Calculated properties

At the r2SCAN level, Li_Pd in Y2Pd2In (P4/mbm) (1 in 12) shows a lattice constant a of 7.750 Å, a lattice constant c of 3.681 Å, a mean distance from the doped site to its 9 nearest neighbours of 2.991 Å and a change in volume per atom of 0.595 %. According to r2SCAN, neutral Li_Ru in LiSc2RuO6 (P21/c) (40-atom cell, from the pure elements) (remark: not the ground state) has a defect formation energy of 4.27 eV.